Sc₂O₃ with an amorphous structure, reaction Sc-O + H2O → Sc-OH + H-O of one molecule with one Sc-O bond, at one 2.31 Å bond picked as typical, with the attacked Sc bonded to 7 O, and the leaving O to 4 Sc at angles of 90°, 100° and 132° to the bond / PBE0-D3(BJ) on r2SCAN+rVV10 geometries (remark: not checked against measurements; a learned potential made the glass; other bonds change too; the search is unsure in glasses with a metal) / pre-reaction complex (PRC) formation energy from the free gas molecule and the empty glass host 0.72 eV